{"formula": "amorphous In-Ga-Zn oxide (In:Ga:Zn = 1:4:1)", "case": "O atom (of a hydroxyl; neighbours Ga at 1.83 Å (which has 4 O), Zn at 2.01 Å (5 O); H at 1.008 Å; 1.01 Å from the defect) at interstitial H (charge +1; as a hydroxyl; nearest metals Ga at 2.3 Å, Ga at 2.4 Å, Zn at 2.5 Å, Zn at 2.6 Å and Ga at 3.1 Å), 1 eV broadening, energy scale calibrated to ZnO's measured peak", "xc": "r2SCAN with a full core hole", "remark": "such values missed their lab check; a learned potential made the glass", "O K-edge absorption onset at a cross section of 0.25 Mb [eV]": 534.06, "center of gravity of the O K-edge absorption from 528 to 548 eV [eV]": 539.80, "O K-edge NEXAFS peak position (1st of 3) [eV]": 536.7, "absorption peak position E_peak at the O K edge (peak 2 of 3) [eV]": 539.7, "O K-edge absorption peak energy (3rd of 3 peaks) [eV]": 545.4}
{"formula": "In₂O₃ (amorphous)", "case": "O atom (neighbours In at 2.07 Å (which has 5 O), In at 2.08 Å (5 O), In at 2.11 Å (4 O)), pristine, quenched model 7, 1 eV broadening, energies calibrated against the measured ZnO peak", "xc": "LAK with a full core hole on r2SCAN geometries", "remark": "such values missed their lab check; a learned potential made the glass", "O K-edge absorption onset at a cross section of 0.25 Mb [eV]": 531.23, "center of gravity of the O K-edge absorption from 528 to 548 eV [eV]": 538.53, "O K-edge NEXAFS peak position (1st of 4) [eV]": 533.2, "absorption peak position E_peak at the O K edge (peak 2 of 4) [eV]": 536.0, "O K-edge absorption peak energy (3rd of 4 peaks) [eV]": 540.1, "energy position of peak 4 of 4 in the O K-edge X-ray absorption near-edge structure [eV]": 545.7}
{"formula": "amorphous Ga-Zn-O with Ga:Zn = 1:2", "case": "O atom (neighbours Ga at 1.86 Å (which has 4 O), Ga at 1.91 Å (3 O), Zn at 1.99 Å (4 O); 2.02 Å from the defect) at an O vacancy (charge 0; the missing O was bonded to 1 Ga and 3 Zn; nearest metals Ga at 1.4 Å, Zn at 2.0 Å, Zn at 2.4 Å, Zn at 2.5 Å and Ga at 3.4 Å), broadened by 1 eV, energy scale aligned to the experimental peak of ZnO", "xc": "LAK with a full core hole on r2SCAN geometries", "remark": "such values missed their lab check; a learned potential made the glass; includes a lasting rearrangement of the glass", "O K-edge absorption onset at a cross section of 0.25 Mb [eV]": 532.47, "center of gravity of the O K-edge absorption from 528 to 548 eV [eV]": 538.39, "O K-edge NEXAFS peak position (1st of 2) [eV]": 534.7, "absorption peak position E_peak at the O K edge (peak 2 of 2) [eV]": 545.7}
{"formula": "amorphous In-Zn-O with In:Zn = 1:3", "case": "O atom (neighbours Zn at 1.92 Å (which has 4 O), Zn at 1.98 Å (4 O), In at 2.05 Å (6 O), In at 2.10 Å (5 O)), pristine, quenched model 5, 1 eV broadening, energies calibrated against the measured ZnO peak", "xc": "r2SCAN with a full core hole", "remark": "such values missed their lab check; a learned potential made the glass", "O K-edge absorption onset at a cross section of 0.25 Mb [eV]": 531.97, "center of gravity of the O K-edge absorption from 528 to 548 eV [eV]": 539.03, "O K-edge NEXAFS peak position (1st of 3) [eV]": 533.7, "absorption peak position E_peak at the O K edge (peak 2 of 3) [eV]": 540.0, "O K-edge absorption peak energy (3rd of 3 peaks) [eV]": 546.5}
{"formula": "a-InGaZnO₄ (low density, 5.24 g/cc)", "case": "O atom (neighbours Zn at 1.99 Å (which has 4 O), Zn at 2.08 Å (4 O), In at 2.10 Å (5 O), In at 2.19 Å (6 O)), pristine, quenched model 6, 1 eV broadening, energies calibrated against the measured ZnO peak", "xc": "LAK with a full core hole on r2SCAN geometries", "remark": "such values missed their lab check; a learned potential made the glass", "O K-edge absorption onset at a cross section of 0.25 Mb [eV]": 531.96, "center of gravity of the O K-edge absorption from 528 to 548 eV [eV]": 538.31, "O K-edge NEXAFS peak position (1st of 2) [eV]": 534.3, "absorption peak position E_peak at the O K edge (peak 2 of 2) [eV]": 538.9}
{"formula": "amorphous indium gallium zinc oxide with an atomic ratio of In:Ga:Zn = 3:2:1", "case": "O atom (neighbours Zn at 1.93 Å (which has 4 O), Zn at 1.96 Å (5 O), Zn at 1.97 Å (4 O), In at 2.08 Å (5 O)), pristine, quenched model 3, 1 eV broadening, energies calibrated against the measured ZnO peak", "xc": "r2SCAN with a full core hole", "remark": "such values missed their lab check; a learned potential made the glass", "O K-edge absorption onset at a cross section of 0.25 Mb [eV]": 532.44, "center of gravity of the O K-edge absorption from 528 to 548 eV [eV]": 538.68, "O K-edge NEXAFS peak position (1st of 3) [eV]": 535.8, "absorption peak position E_peak at the O K edge (peak 2 of 3) [eV]": 539.4, "O K-edge absorption peak energy (3rd of 3 peaks) [eV]": 546.9}
{"formula": "amorphous Ga-Zn-O with Ga:Zn = 5:1", "case": "O atom (neighbours Ga at 1.85 Å (which has 4 O), Ga at 1.87 Å (4 O), Ga at 2.03 Å (4 O); 2.97 Å from the defect) at an O vacancy (charge +2; the missing O was bonded to 3 Ga and 1 Zn; nearest metals Ga at 1.9 Å, Zn at 2.4 Å, Ga at 2.4 Å, Ga at 2.5 Å and Ga at 3.2 Å), broadened by 1 eV, energy scale aligned to the experimental peak of ZnO", "xc": "r2SCAN with half a core hole", "remark": "such values missed their lab check; a learned potential made the glass", "O K-edge absorption onset at a cross section of 0.25 Mb [eV]": 532.13, "center of gravity of the O K-edge absorption from 528 to 548 eV [eV]": 539.40, "O K-edge NEXAFS peak position (1st of 5) [eV]": 533.5, "absorption peak position E_peak at the O K edge (peak 2 of 5) [eV]": 535.2, "O K-edge absorption peak energy (3rd of 5 peaks) [eV]": 537.3, "energy position of peak 4 of 5 in the O K-edge X-ray absorption near-edge structure [eV]": 542.9}
{"formula": "amorphous In-Ga-Zn oxide (In:Ga:Zn = 1:3:2)", "case": "O atom (neighbours Ga at 1.81 Å (which has 4 O), Zn at 1.95 Å (4 O), In at 2.11 Å (5 O)), defect-free, quenched sample 7, 1 eV broadening, energy scale calibrated to ZnO's measured peak", "xc": "LAK with a full core hole on r2SCAN geometries", "remark": "such values missed their lab check; a learned potential made the glass", "O K-edge absorption onset at a cross section of 0.25 Mb [eV]": 531.86, "center of gravity of the O K-edge absorption from 528 to 548 eV [eV]": 538.51, "O K-edge NEXAFS peak position (1st of 3) [eV]": 533.4, "absorption peak position E_peak at the O K edge (peak 2 of 3) [eV]": 536.5, "O K-edge absorption peak energy (3rd of 3 peaks) [eV]": 541.9}
{"formula": "amorphous indium gallium zinc oxide with an atomic ratio of In:Ga:Zn = 1:1:4", "case": "O atom (neighbours Zn at 1.90 Å (which has 5 O), Zn at 1.90 Å (4 O), Zn at 1.94 Å (4 O)), pristine, quenched model 5, 1 eV broadening, energies calibrated against the measured ZnO peak", "xc": "r2SCAN with a full core hole", "remark": "such values missed their lab check; a learned potential made the glass", "O K-edge absorption onset at a cross section of 0.25 Mb [eV]": 531.75, "center of gravity of the O K-edge absorption from 528 to 548 eV [eV]": 538.71, "O K-edge NEXAFS peak position (1st of 3) [eV]": 533.7, "absorption peak position E_peak at the O K edge (peak 2 of 3) [eV]": 541.3, "O K-edge absorption peak energy (3rd of 3 peaks) [eV]": 543.1}
{"formula": "amorphous indium gallium zinc oxide with an atomic ratio of In:Ga:Zn = 2:2:1", "case": "O atom (of a hydroxyl; neighbours Ga at 1.83 Å (which has 4 O), In at 2.18 Å (5 O); H at 0.986 Å; 0.99 Å from the defect) at interstitial H (charge +1; as a hydroxyl; nearest metals Ga at 2.3 Å, Ga at 2.5 Å, Zn at 2.6 Å, In at 2.7 Å and Zn at 3.2 Å), broadened by 1 eV, energy scale aligned to the experimental peak of ZnO", "xc": "LAK with a full core hole on r2SCAN geometries", "remark": "such values missed their lab check; a learned potential made the glass", "O K-edge absorption onset at a cross section of 0.25 Mb [eV]": 533.59, "center of gravity of the O K-edge absorption from 528 to 548 eV [eV]": 539.60, "X-ray energy at which the O K-edge absorption has its only peak [eV]": 539.3}
{"formula": "amorphous In-Ga-Zn oxide (In:Ga:Zn = 5:1:6)", "case": "O atom (neighbours In at 2.09 Å (which has 5 O), Zn at 2.15 Å (4 O), Zn at 2.16 Å (5 O), In at 2.26 Å (6 O)), defect-free, quenched sample 5, 1 eV broadening, energy scale calibrated to ZnO's measured peak", "xc": "r2SCAN with a full core hole", "remark": "such values missed their lab check; a learned potential made the glass", "O K-edge absorption onset at a cross section of 0.25 Mb [eV]": 530.86, "center of gravity of the O K-edge absorption from 528 to 548 eV [eV]": 538.12, "O K-edge NEXAFS peak position (1st of 4) [eV]": 533.5, "absorption peak position E_peak at the O K edge (peak 2 of 4) [eV]": 538.1, "O K-edge absorption peak energy (3rd of 4 peaks) [eV]": 540.0, "energy position of peak 4 of 4 in the O K-edge X-ray absorption near-edge structure [eV]": 544.0}
{"formula": "amorphous indium gallium zinc oxide with an atomic ratio of In:Ga:Zn = 2:1:1", "case": "O atom (of a hydroxyl; neighbours Ga at 1.98 Å (which has 5 O), In at 2.32 Å (5 O), In at 2.34 Å (5 O); H at 0.986 Å; 0.99 Å from the defect) at interstitial H (charge +1; as a hydroxyl; nearest metals Ga at 2.4 Å, In at 2.7 Å, In at 2.8 Å, Ga at 2.9 Å and Zn at 3.0 Å), broadened by 1 eV, energy scale aligned to the experimental peak of ZnO", "xc": "LAK with a full core hole on r2SCAN geometries", "remark": "such values missed their lab check; a learned potential made the glass", "O K-edge absorption onset at a cross section of 0.25 Mb [eV]": 533.55, "center of gravity of the O K-edge absorption from 528 to 548 eV [eV]": 539.50, "O K-edge NEXAFS peak position (1st of 3) [eV]": 536.6, "absorption peak position E_peak at the O K edge (peak 2 of 3) [eV]": 540.2, "O K-edge absorption peak energy (3rd of 3 peaks) [eV]": 546.6}
{"formula": "amorphous In-Ga-Zn oxide (In:Ga:Zn = 1:3:6)", "case": "O atom (neighbours Ga at 1.80 Å (which has 4 O), Zn at 1.94 Å (4 O), Zn at 1.99 Å (4 O)), defect-free, quenched sample 7, 1 eV broadening, energy scale calibrated to ZnO's measured peak", "xc": "r2SCAN with a full core hole", "remark": "such values missed their lab check; a learned potential made the glass", "O K-edge absorption onset at a cross section of 0.25 Mb [eV]": 532.16, "center of gravity of the O K-edge absorption from 528 to 548 eV [eV]": 538.71, "O K-edge NEXAFS peak position (1st of 2) [eV]": 537.4, "absorption peak position E_peak at the O K edge (peak 2 of 2) [eV]": 546.2}
{"formula": "amorphous In-Ga-O with In:Ga = 3:1", "case": "O atom (neighbours In at 2.06 Å (which has 6 O), In at 2.11 Å (6 O), In at 2.20 Å (6 O), In at 2.27 Å (5 O)), pristine, quenched model 5, 1 eV broadening, energies calibrated against the measured ZnO peak", "xc": "r2SCAN with half a core hole", "remark": "such values missed their lab check; a learned potential made the glass", "O K-edge absorption onset at a cross section of 0.25 Mb [eV]": 531.89, "center of gravity of the O K-edge absorption from 528 to 548 eV [eV]": 538.55, "O K-edge NEXAFS peak position (1st of 3) [eV]": 534.2, "absorption peak position E_peak at the O K edge (peak 2 of 3) [eV]": 537.5, "O K-edge absorption peak energy (3rd of 3 peaks) [eV]": 542.1}
{"formula": "amorphous Ga-Zn oxide (Ga:Zn = 1:1)", "case": "O atom (neighbours Ga at 1.80 Å (which has 4 O), Zn at 1.98 Å (4 O), Ga at 2.02 Å (5 O)), defect-free, quenched sample 6, 1 eV broadening, energy scale calibrated to ZnO's measured peak", "xc": "LAK with a full core hole on r2SCAN geometries", "remark": "such values missed their lab check; a learned potential made the glass", "O K-edge absorption onset at a cross section of 0.25 Mb [eV]": 531.84, "center of gravity of the O K-edge absorption from 528 to 548 eV [eV]": 538.54, "O K-edge NEXAFS peak position (1st of 3) [eV]": 535.2, "absorption peak position E_peak at the O K edge (peak 2 of 3) [eV]": 538.0, "O K-edge absorption peak energy (3rd of 3 peaks) [eV]": 541.1}
{"formula": "amorphous In-Zn oxide (In:Zn = 5:1)", "case": "O atom (neighbours In at 2.10 Å (which has 5 O), In at 2.14 Å (5 O), In at 2.20 Å (5 O), In at 2.55 Å (7 O)), defect-free, quenched sample 3, 1 eV broadening, energy scale calibrated to ZnO's measured peak", "xc": "r2SCAN with half a core hole", "remark": "such values missed their lab check; a learned potential made the glass", "O K-edge absorption onset at a cross section of 0.25 Mb [eV]": 531.39, "center of gravity of the O K-edge absorption from 528 to 548 eV [eV]": 537.97, "O K-edge NEXAFS peak position (1st of 2) [eV]": 533.3, "absorption peak position E_peak at the O K edge (peak 2 of 2) [eV]": 537.9}